DFT results

compound	case	method	remark	gas-phase electronic component of the free-energy barrier at 25 °C [kJ mol⁻¹]	continuum solvation component of the Gibbs free energy barrier at 25 °C [kJ mol⁻¹]	zero-point component ΔE_ZPE of the Gibbs activation energy at 25 °C [kJ mol⁻¹]	thermal contribution to the activation enthalpy (excluding zero-point energy) at 25 °C [kJ mol⁻¹]	entropic contribution (−TΔS‡) to the Gibbs free energy of activation at 25 °C [kJ mol⁻¹]
the aqueous cleavage of the Si-O bond of Si(OH)F2-OSiH3 (a cluster model of SiO2) by H2PO4⁻	3 further explicit waters, etchant at 1 mol/L, associative path	ωB97M-V/SMD//B3LYP-D4	this method missed its lab check	11.5	43.7	-15.0	0.7	-3.1